Simulation summary

Q: What does r2SCAN + Boltzmann transport with a constant relaxation time give for the calcium aluminum germanide Ca3Al2Ge2 [Immm, No. 71] (r2SCAN structure, axes a < b < c) (remark: this method missed its lab check on Hall coefficients for a constant mean free path; a component's sign depends on the scattering that is assumed; so anisotropic that a polycrystal's value can lie far from the mean)?
A: The initial slope dρ_H/dB of the ordinary Hall resistivity for B ∥ a at 295 K (negative if electron-like) is 3.16 ×10⁻¹⁰ m³/C, the ordinary low-field Hall coefficient RH for B ∥ b at 295 K (negative for electrons) is -0.870 ×10⁻¹⁰ m³/C, the 295 K low-field ordinary Hall coefficient (B along c, electrons negative, holes positive) is 4.68 ×10⁻¹⁰ m³/C and the low-field ordinary Hall constant at 295 K, averaged over field directions (positive if hole-like) is 2.32 ×10⁻¹⁰ m³/C.

Q: What does DD-r2SCAN give for nitrogen at a substitutional site in silicon (net spin 1 μB at charge 0 and 0 μB at charge -1) (remark: from an extrapolated curve; such barriers missed their lab check, and real ones can be far lower)?
A: The classical hole-capture energy barrier from the crossing of the configuration-coordinate curves, initial charge -1 is 0.38 eV.